According to r2SCAN meta-GGA, an O atom (bonded to 1 In, 1 Ga and 2 Zn; 2.96 Å from the defect) at an O vacancy holding one H (charge +1; as H on metal; the missing O was bonded to 2 In, 1 Ga and 1 Zn; nearest metals Zn at 1.9 Å, In at 2.2 Å, Ga at 2.4 Å, In at 2.6 Å and Zn at 3.1 Å) in amorphous InGaZnO_x (In/Ga/Zn molar ratio 2/1/2) (remark: such values missed their lab check; a learned potential made the glass) has a quadrupole coupling C_Q of ¹⁷O of -1.35 MHz and a field-gradient asymmetry η of 0.66.
According to optB88-vdW//r2SCAN+rVV10, the reaction C6H15Si* + H2 → C6H16Si + H* at a full inhibitor layer of butyl(dimethylamino)dimethylsilane (bound by SiMe2(nBu)(NMe2) + H* → SiC6H15* + C2H7N; 0.7 per nm²) on methyl-functionalized amorphous SiO$_2$ (model of SiOCH) with 2.8 Si-CH$_3$/nm² and 1.4 OH/nm² (lateral cell area: 1.45 nm²) (remark: r2SCAN+rVV10 missed its lab check on layers' densities and losses; one patch of a glass that a learned potential made; the slab may have a lower form) has an activation barrier (from the adsorbed state) of 2.58 eV, a transition-state energy (relative to the separated reactants) of 2.52 eV, a reaction energy (from the separated reactants to the adsorbed products) of 1.10 eV, a reaction energy (from the separated reactants to the separated products) of 1.91 eV and a desorption energy of the gaseous product of 0.81 eV.
At the r2SCAN+rVV10//rev-vdW-DF2 level, the CH$_3$CH(CH$_3$)NC(CH$_3$)NC(CH$_2$)CH$_3$* + O* → CH$_3$CH(CH$_3$)NC(CH$_3$)NC(CH$_2$)CH$_2$* + OH* step on the (111) surface of Cu (remark: not checked against measurements) shows a reaction energy (each species adsorbed separately) of -0.37 eV.
According to CCSD(T)//ωB97X-D3(BJ), the gas-phase dissociative ionization e⁻ + SnF(OH)2 → Sn(OH)2⁺ + F + 2 e⁻ (remark: not checked against measurements) has a thermochemical threshold energy at 0 K of 12.43 eV.
According to r2SCAN+rVV10, the etch step *RuOF2 + *F → RuOF3(g) (the Ru is an adatom, and takes F from the terrace) on Ru(0001) with a terrace F density of 4.0 per nm² (lateral cell area of 1.01 nm²) (remark: other bonds change too) has a zero-point correction to the activation barrier of -0.01 eV.
At the rev-vdW-DF2 level, the elementary step CH$_2$CH* → CH$_2$C* + H* on the Si-terminated (011) surface of MnP-type RhSi (axes b < a < c) shows a C-H distance in the transition state (breaking bond) of 1.55 Å, a magnitude of the transition state's imaginary frequency (rigid slab) of 873 cm-1, a net Bader charge on the adsorbate in the transition state of -0.76 e and a zero-point correction to the forward barrier of -0.16 eV.
According to r2SCAN meta-GGA, Hf$_5$GaSn$_3$ (space group P6$_3$/mcm) (structure optimized with r2SCAN) has a ballistic conductance per area (across the (0001) plane) of 0.485 ×10¹⁵ S/m², a ballistic conductance per area (across the (10-10) plane) of 0.272 ×10¹⁵ S/m², a ballistic conductance per area (across the (11-20) plane) of 0.276 ×10¹⁵ S/m² and a ballistic conductance per area (across the (10-11) plane) of 0.434 ×10¹⁵ S/m².
At the LAK on r2SCAN geometries level, an O atom (bonded to 3 In at 2.08 to 2.17 Å) (the higher in coupling of 2 such) in amorphous InGaZnO_x (In/Ga/Zn molar ratio 10/1/1) (quenched structure 4, no defects) (remark: such values missed their lab check; a learned potential made the glass) shows a quadrupole coupling C_Q of ¹⁷O of 4.87 MHz.